Computed values

Task: estimate the r2SCAN+rVV10 result for monoclinic Bi$_{3}$InSTe$_{5}$ [Cm] (remark: doubtful).
Answer: mean electron effective mass 0.18 m_e

Q: What does hybrid DFT (HSE06) give for RbSc2TlSe4 [P-6m2]?
A: The mean electron effective mass is 0.77 m_e.

Q: What does vdW-DF-C09 give for orthorhombic CaLiCl$_{3}$ [Cmc2$_{1}$]?
A: The mean electron effective mass is 1.25 m_e.

Q: What does DFT (r2SCAN) give for Nb3VO8F4 [Pmm2] (on the lattice of TaNb3O8F4) (remark: doubtful)?
A: The mean electron effective mass is 1.38 m_e.

Task: estimate the DFT (r2SCAN) result for orthorhombic HfK$_{2}$Cs$_{2}$S$_{4}$ [C222].
Answer: mean electron effective mass 0.57 m_e

Q: What does DFT-PBEsol give for monoclinic Zn$_{7}$MgO$_{8}$ [Cm] (biaxially strained by +1.6% in the (100) plane, cell otherwise fixed)?
A: The mean electron effective mass is 0.16 m_e.

Q: What does DFT (LDA) give for tetragonal TiO$_{2}$ [P4$_{1}$2$_{1}$2]?
A: The mean electron effective mass is 0.91 m_e.
When TiO2 (anatase, I41/amd) is measured, the electron mass is 1 m_e (approximate).

Task: estimate the TASK result for R-Nb$_{2}$O$_{5}$ (under biaxial strain of +2% in the (010) plane).
Answer: mean electron effective mass 0.76 m_e
When unstrained Nb2O5 (phase not stated) is measured, the electron mass is 3 m_e (density-of-states).

Task: estimate the r2SCAN+rVV10 result for rhombohedral C$_{3}$I$_{3}$N$_{3}$ [R$\bar{3}$c].
Answer: mean electron effective mass 1.19 m_e

Task: estimate the r2SCAN+D3(BJ) result for triclinic C$_{8}$H$_{12}$P$_{4}$ [P$\bar{1}$].
Answer: mean electron effective mass 2.02 m_e

Q: What does GLLB-SC give for monoclinic Sn$_{2}$H$_{2}$Cl$_{4}$ [P2$_{1}$/c] (remark: doubtful)?
A: The mean electron effective mass is 1.82 m_e.

Task: estimate the DFT (r2SCAN) result for orthorhombic HgCd$_{3}$SeS$_{3}$ [Imm2].
Answer: mean electron effective mass 0.09 m_e

Task: estimate the MS0 result for tetragonal La$_{2}$As$_{4}$O$_{8}$BrCl [I4/mmm].
Answer: mean electron effective mass 0.25 m_e

Q: What does WC give for trigonal InSeI [P3m1]?
A: The mean electron effective mass is 0.44 m_e.

Task: estimate the DFT-PBEsol result for trigonal Bi$_{2}$ThLi$_{2}$ [P$\bar{3}$m1] (under 2 GPa).
Answer: mean electron effective mass 0.30 m_e

Task: estimate the r2SCAN+D3(BJ) result for C6H16O14 [P-1].
Answer: mean electron effective mass 0.68 m_e